single Mo atom inserted into an amorphous SiCN:H network with 21 at.% H, charge 0, mean over cells' lowest sites | r2SCAN meta-GGA (remark: not checked against measurements; the glass is a bond-switching model; the guest binds to a flaw of the glass in some cells; the glass settled further in some cells) | solution energy (against bulk Mo) 0.29 eV | solution energy (against a free Mo atom) -5.33 eV
cubic NiAl (nickel monoaluminide) (space group Pm3̄m, no. 221), Sb_Al | optB86b-vdW on r²SCAN geometries (remark: not checked against measurements) | solution energy (against bulk Sb and bulk Al) 2.05 eV
an extra Re atom in amorphous Ru50Zr50, relaxed from the largest voids, mean over sites | r2SCAN meta-GGA (remark: not checked against measurements; a learned potential made the glass) | solution energy (against bulk Re) 0.82 eV | solution energy at the easiest hop's saddle (against bulk Re) 1.86 eV
cubic ScAl (space group Pm3̄m, no. 221), Pd_Al | PBEsol on r²SCAN geometries (remark: not checked against measurements) | solution energy (against bulk Pd and bulk Al) -0.58 eV
cubic Ni₃Si (trinickel silicide) (space group Pm3̄m, no. 221), Zn_Si | optB86b-vdW on r²SCAN geometries (remark: not checked against measurements) | solution energy (against bulk Zn and bulk Si) 1.29 eV
cubic RuSi (ruthenium monosilicide) (space group Pm3̄m, no. 221), Hf_Si | RPBE on r²SCAN geometries (remark: not checked against measurements) | solution energy (against bulk Hf and bulk Si) 0.02 eV
cubic CoSi₂ (cobalt disilicide) (space group Fm3̄m, no. 225), Cr_Si, rich limits set by the pure elements or spontaneous vacancies, ignoring other compounds | optB86b-vdW on r²SCAN geometries (remark: not checked against measurements) | solution energy (Co-rich, Cr from bulk Cr) -0.04 eV | solution energy (Si-rich, Cr from bulk Cr) 0.63 eV
an extra Ir atom in amorphous ZrO2, charge +3, Fermi level at mid-gap, mean over cells' lowest sites | HSE06 on r²SCAN geometries (remark: not checked against measurements; a learned potential made the glass) | solution energy (against a free Ir atom) -4.78 eV
orthorhombic Mo₂C (dimolybdenum carbide) (space group Pbcn, no. 60), Nᵢ, most stable site, N taken from N2 gas | PBEsol on rescaled r²SCAN geometries (remark: not checked against measurements; the lowest interstitial has a host atom off its site, which may take a high barrier to reach; in the undisturbed crystal it would dissolve less, bind to vacancies more strongly and perhaps move faster) | solution energy (without zero-point energy) 0.34 eV | solution energy (with zero-point energy from r2SCAN) 0.35 eV
trigonal Ta₂N (ditantalum nitride) (space group P3̄1m, no. 162), Ge_N, the lowest of the inequivalent sites | RPBE on r²SCAN geometries (remark: not checked against measurements) | solution energy (against bulk Ge and N2) 5.47 eV
trigonal V₂N (divanadium nitride) (space group P3̄1m, no. 162), Mo_V, rich limits set by the pure elements or spontaneous vacancies, ignoring other compounds | r2SCAN meta-GGA (remark: not checked against measurements) | solution energy (V-rich, Mo from bulk Mo) 1.22 eV | solution energy (N-rich, Mo from bulk Mo) -0.42 eV
orthorhombic TiSi (titanium monosilicide) (space group Pnma, no. 62), W_Si, rich limits set by the pure elements or spontaneous vacancies, ignoring other compounds | r2SCAN meta-GGA (remark: not checked against measurements) | solution energy (Ti-rich, W from bulk W) 1.73 eV | solution energy (Si-rich, W from bulk W) 3.34 eV
cubic WN (tungsten mononitride) (space group Pm3̄m, no. 221), Reᵢ | optB86b-vdW on r²SCAN geometries (remark: not checked against measurements; it pushes an atom of W off its site) | solution energy (against bulk Re) 1.31 eV
Co (space group P63/mmc), S trapped at a vacancy, ferromagnetic, S next to 12 Co, including the vacancy's formation, S taken from H2S with release of H2 | r²SCAN on rescaled RPBE geometries (remark: not checked against measurements; this functional tends to overestimate metals' moments) | solution energy (without zero-point energy) 0.71 eV | solution energy (with zero-point energy from RPBE) 0.59 eV
cubic HfC (hafnium carbide) (space group Fm3̄m, no. 225), Sn_Hf, rich limits set by the pure elements or spontaneous vacancies, ignoring other compounds | optB86b-vdW on r²SCAN geometries (remark: not checked against measurements) | solution energy (Hf-rich, Sn from bulk Sn) 5.43 eV | solution energy (C-rich, Sn from bulk Sn) 4.01 eV
orthorhombic TiSi₂ (titanium disilicide) (space group Fddd, no. 70), Osᵢ | PBEsol on r²SCAN geometries (remark: not checked against measurements) | solution energy (against bulk Os) 3.10 eV
Ru2Al3 (space group I4/mmm), Sc on Ru's site | PBEsol on r²SCAN geometries (remark: not checked against measurements) | solution energy (against bulk Sc and bulk Ru) 1.19 eV
cubic Mo₃Si (trimolybdenum silicide) (space group Pm3̄n, no. 223), Na_Si | r2SCAN meta-GGA (remark: not checked against measurements) | solution energy (against bulk Na and bulk Si) 4.79 eV
cubic Mo₃Al (space group Pm3̄n, no. 223), Ti_Mo | PBEsol on r²SCAN geometries (remark: not checked against measurements) | solution energy (against bulk Ti and bulk Mo) -0.40 eV
one excess Fe atom in methyl-terminated silicate glass (SiCOH) having 2 methyl groups per 3 Si atoms, charge +1, Fermi level at mid-gap, mean over cells' lowest sites | HSE06 on r²SCAN geometries (remark: not checked against measurements; the glass is a bond-switching model) | solution energy (against a free Fe atom) -1.31 eV
cubic IrAl (space group Pm3̄m, no. 221), Zr_Ir | r2SCAN meta-GGA (remark: not checked against measurements; the ideal crystal is unstable in this method; a structure wasn't relaxed in its final electronic state; may not be converged with the cell's size) | solution energy (against bulk Zr and bulk Ir) 2.97 eV
cubic W (tungsten) (space group Pm3̄n, no. 223), Bi_W, the lowest of the inequivalent sites | PBEsol on r²SCAN geometries (remark: not checked against measurements) | solution energy (against bulk Bi) 3.45 eV
tetragonal Nb₄N₃ (space group I4/mmm, no. 139), Cd_Nb, the lowest of the inequivalent sites, rich limits set by the pure elements or spontaneous vacancies, ignoring other compounds | PBEsol on r²SCAN geometries (remark: not checked against measurements) | solution energy (Nb-rich, Cd from bulk Cd) 3.55 eV | solution energy (N-rich, Cd from bulk Cd) 1.52 eV
single Sn atom inserted into an amorphous SiCN:H network with 21 at.% H, charge +2, Fermi level at mid-gap, mean over cells' lowest sites | HSE06 on r²SCAN geometries (remark: not checked against measurements; the glass is a bond-switching model; the guest binds to a flaw of the glass in some cells; the glass settled further in some cells) | solution energy (against a free Sn atom) -1.23 eV